Formula & System & Functional & Remark & Result \\
\hline
substitutional Sc on the Al site at the Σ5 (210)[001] symmetric tilt grain boundary in L1₂-ordered Al$_{3}$Sc & a single antisite in a boundary cell of area 1.12 nm² & RPBE & not checked against measurements & segregation energy from a substitutional site in bulk Al3Sc (negative if bound) (most stable site) -0.52 eV \\
Sc_Al substitutional defect at the coincidence-site interface of Al$_{3}$Sc(111) and TiN(111), the latter N-terminated & single antisite per 0.87 nm², domain-matched 1:4 in surface cells, rotated 0°, residual strain of -3.4% and -3.4% in the TiN & DFT-PBEsol & not checked against measurements; an idealized interface, with no sites tried inside the TiN & segregation energy from a substitutional site in bulk Al3Sc (negative if bound) (most stable site) -1.67 eV \\
Sc substituting for Al at the Al$_{3}$Sc(111)/Ta-terminated WC-type TaN(0001) coincidence interface & substituting for Al 1.1 Å from the interface plane, one antisite atom per 0.87 nm², matched at 1:4 surface cells, rotated by 0°, TaN strained by -1.6% and -1.6% & DFT-r2SCAN & not checked against measurements; an idealized interface, with no sites tried inside the TaN & segregation energy from a substitutional site in bulk Al3Sc (negative if bound) 0.13 eV \\